crystal & space group & method & result \\
\hline
FO$_{2}$V & Pbcm & r2SCAN+rVV10 & effective mass of electrons along the crystallographic c axis 3.3 m_e; electron effective mass along b 9.3 m_e \\
GdMoO4 & I41/amd & r2SCAN+U & m$_{e}$* (∥ ab) 7.7 m_e; effective mass of electrons along the crystallographic c axis 1.4 m_e \\
Bi$_{2}$Hf$_{3}$Ni$_{4}$Sb$_{2}$ & I-42m & DFT (r2SCAN) & m$_{e}$* (∥ ab) 0.35 m_e; effective mass of electrons along the crystallographic c axis 0.93 m_e \\
Cl$_{4}$Rb$_{2}$Zn & Pnma & r2SCAN+rVV10 & electron effective mass m$_{e}$* along the a direction 0.42 m_e; electron effective mass along b 0.44 m_e; effective mass of electrons along the crystallographic c axis 0.45 m_e \\